Task: estimate the TASK result for interstitial O near the interface of SiO2 on the polar faces of 4H-SiC (C-face (000-1) 4H-SiC/a-SiO2 interface 2, 5.0 Å on the SiO2 side, bonded to 2 Si in the 0 state and to 2 Si in the -2 state) (remark: one site in one model; its depth differs with its charge; the same calculation in HSE06 missed its lab check).
Answer: trap energy ET − EV for the 0/-1 transition, with EV of 4H-SiC 0.86 eV